DFT results

formula & symmetry & system & functional & remark & result \\
\hline
Si & - & substitutional Au atom complexed with interstitial F, net spin 1 μB at charge +1 and 2 μB at charge 0 & r2SCAN meta-GGA & it has rearranged away from the named sites; the spin is unsure; such energies were too low in their lab check & vertical luminescence energy for conduction-band electron capture, initial defect charge +1 0.50 eV; vertical optical transition energy for electron ionization at q = 0 0.63 eV; vertical emission energy for radiative hole capture at charge state 0 0.14 eV; Franck-Condon photoionization energy for hole release from charge +1 0.28 eV \\
m-HfO2 & - & substitutional Y impurity at the Hf site, net spin 1 μB at charge 0 and 0 μB at charge -1 & HISS & the same atoms are lower as another defect; such values missed their lab check & vertical luminescence energy for conduction-band electron capture, initial defect charge 0 4.09 eV \\
beta-Si3N4 & - & substitutional Se impurity at the N site, on the N site with 3 Si neighbours at a mean 1.74 Å, net spin 0 μB at charge -1 and 1 μB at charge -2, in a metastable form at charge -1 & HSE06 hybrid DFT & it has rearranged away from the named sites; one charge is never the lowest (negative U); such energies were too low in their lab check & vertical luminescence energy for conduction-band electron capture, initial defect charge -1 0.32 eV; vertical optical transition energy for electron ionization at q = -2 2.56 eV; vertical emission energy for radiative hole capture at charge state -2 3.21 eV; Franck-Condon photoionization energy for hole release from charge -1 5.45 eV \\
GaN & - & substitutional B impurity at the Ga site complexed with a Ga-site vacancy, net spin 3 μB at charge 0 and 2 μB at charge -1, in a metastable form at charge -1 & HISS & the spin is unsure; such values missed their lab check & vertical luminescence energy for conduction-band electron capture, initial defect charge 0 1.46 eV; vertical optical transition energy for electron ionization at q = -1 2.87 eV; vertical emission energy for radiative hole capture at charge state -1 1.19 eV; Franck-Condon photoionization energy for hole release from charge 0 2.60 eV \\
3C-SiC & - & substitutional Ni impurity at the Si site, net spin 1 μB at charge +1 and 2 μB at charge 0 & r2SCAN meta-GGA & such energies were too low in their lab check & vertical luminescence energy for conduction-band electron capture, initial defect charge +1 1.07 eV; vertical optical transition energy for electron ionization at q = 0 1.53 eV; vertical emission energy for radiative hole capture at charge state 0 0.20 eV; Franck-Condon photoionization energy for hole release from charge +1 0.65 eV \\
α-quartz SiO2 & P3221 & Y on Si's site, net spin 1 μB at charge 0 and 0 μB at charge -1 & DD-r2SCAN & it has rearranged away from the named sites; such values missed their lab check & vertical luminescence energy for conduction-band electron capture, initial defect charge 0 4.07 eV; vertical optical transition energy for electron ionization at q = -1 8.83 eV; vertical emission energy for radiative hole capture at charge state -1 1.75 eV; Franck-Condon photoionization energy for hole release from charge 0 6.51 eV \\
monoclinic ZrO2 & P21/c, #14 & substitutional Re impurity at the Zr site, net spin 3 μB at charge 0 and 2 μB at charge -1 & HSE06 hybrid DFT & the host also self-traps holes; such energies were too low in their lab check & vertical emission energy for radiative hole capture at charge state -1 3.83 eV \\